DFT results

FeCo$_{5}$ in P$\bar{6}$2m, no. 189, Ru at the Fe position (Ru$_{Fe}$), on 1 of 6 sublattice sites by r²SCAN → substitutional energy 0.3 eV
Ba$_{4}$RhO$_{6}$ in I4/mmm, no. 139, La at the Ba position (La$_{Ba}$) (6-fold site), on 1 of 12 sublattice sites by N12 (remark: doubtful: it includes the strain energy of another functional's geometry) → substitutional energy -2.6 eV